Y5AgIn4 [P4/mmm, tetragonal] by PBEsol (remark: without LO-TO splitting) => highest Γ-point phonon frequency 147 cm^-1
Mn3Ni2 [P4/mmm, tetragonal] by PBEsol (remark: doubtful; without LO-TO splitting) => highest Γ-point phonon frequency 270 cm^-1
Cs2Al2P2S [C2/m, monoclinic] by PBEsol (remark: without LO-TO splitting) => highest Γ-point phonon frequency 432 cm^-1
Mn2Fe4Ni [R-3m] by MEAM (force field) (remark: without LO-TO splitting) => highest Γ-point phonon frequency 246 cm^-1
VZnGa2 [I-4m2, tetragonal] by PBEsol (remark: without LO-TO splitting) => highest Γ-point phonon frequency 282 cm^-1
Sc4GaAlN2 [P-6m2, hexagonal] by PET-OMAD-S (machine-learned potential) (remark: without LO-TO splitting) => highest Γ-point phonon frequency 484 cm^-1
Y4ZnAl [P4/mmm, tetragonal] by PET-OMat-S (machine-learned potential) (remark: without LO-TO splitting) => highest Γ-point phonon frequency 224 cm^-1
SrMg2PtGa [I4mm, tetragonal] by PBEsol (remark: without LO-TO splitting) => highest Γ-point phonon frequency 274 cm^-1
Ag2GeS3 [P2_1/c, monoclinic] by PBEsol (remark: without LO-TO splitting) => highest Γ-point phonon frequency 418 cm^-1
Ru4Rh3Ni [P-6m2, hexagonal] by PBEsol (remark: without LO-TO splitting) => highest Γ-point phonon frequency 277 cm^-1
ScZr2Ni2 [P4/mbm, tetragonal] by MACE-MPA-0 (machine-learned potential) (remark: without LO-TO splitting) => highest Γ-point phonon frequency 184 cm^-1
TaCoCuAl [P4mm] by PBEsol (remark: without LO-TO splitting) => highest Γ-point phonon frequency 326 cm^-1
Ru4Co [R-3m] by PBEsol (remark: without LO-TO splitting) => highest Γ-point phonon frequency 244 cm^-1
Au2Ag3Cu2 [Cmmm] by EAM (force field) (remark: without LO-TO splitting) => highest Γ-point phonon frequency 241 cm^-1
Mg4Au3As [R-3m] by PET-MAD-S 1.6 (machine-learned potential) (remark: without LO-TO splitting) => highest Γ-point phonon frequency 254 cm^-1
Y4HfN5 [I4/m, tetragonal] by PBEsol (remark: without LO-TO splitting) => highest Γ-point phonon frequency 505 cm^-1
PtAg2Cu3 [Pmmm, orthorhombic] by SevenNet-0 (machine-learned potential) (remark: without LO-TO splitting) => highest Γ-point phonon frequency 188 cm^-1
CoPt5 [P4/mmm, tetragonal] by EAM (force field) (remark: without LO-TO splitting) => highest Γ-point phonon frequency 233 cm^-1
Hf2Zr2TiN5 [I4mm, tetragonal] by PBEsol (remark: without LO-TO splitting) => highest Γ-point phonon frequency 632 cm^-1
BaSr2Mg2In2 [R-3m, rhombohedral] by PET-MAD-S 1.6 (machine-learned potential) (remark: without LO-TO splitting) => highest Γ-point phonon frequency 203 cm^-1
Ag2GeS2Te [Imm2, orthorhombic] by PBEsol (remark: without LO-TO splitting) => highest Γ-point phonon frequency 379 cm^-1
Y5SbBi4 [Immm] by PBEsol (remark: without LO-TO splitting) => highest Γ-point phonon frequency 164 cm^-1
W4C3 [R-3m, rhombohedral] by PET-OMat-S (machine-learned potential) (remark: without LO-TO splitting) => highest Γ-point phonon frequency 720 cm^-1
Nb2WS4Se2 [Cm, monoclinic] by rVV10 (remark: without LO-TO splitting) => highest Γ-point phonon frequency 366 cm^-1